Calculated properties

Calculations on the etch step (*Si)(*SiH)2SiH + HCl(g) → (*Si)(*SiH)2SiCl + H2(g) (HCl replacing H) on Si(110) surface with each topmost Si atom bonded to one H atom (1.25 nm² surface cell) with r²SCAN+rVV10 (remark: its k-points omit Γ, so the gap may be too wide) yield a slab valence band maximum (VBM) including surface states, relative to vacuum, before reaction of -5.31 eV, a LUMO level of the slab before the etch step (E_vac = 0) of -3.23 eV and a top of the slab's occupied states relative to vacuum at the end of the step, with any evolved gas removed of -5.47 eV.